formula & case & theory & remark & (+1/0) trap energy level above the β-Ga2O3 valence band (E_T − E_V) [eV] \\
\hline
missing O atom near the interface of noncrystalline Al2O3 with the β-Ga2O3(-201) surface & 0.7 Å into the amorphous Al2O3 from interface 2 & TASK & one site in one model; a metastable level in HSE06; the same calculation in HSE06 missed its lab check & 3.10 \\